Formula  Method  new Zn–Si bond length in the first product [Å]  First-product Mayer bond order for the newly created Zn–Si bond  Hirshfeld charge of Zn in the first product [e]  Newly formed Si–C bond distance in product 2 [Å]  MBO of the newly formed Si–C bond in product 2  Hirshfeld atomic charge of Si in the second reaction product [e]
silylation channel of the gas-phase Zn(C2H5)2 + Si2Cl6 reaction leading to Zn(SiCl3)(C2H5) + SiCl3CH2CH3  ωB97X-D3(BJ)  2.36  0.85  0.44  1.84  1.13  0.36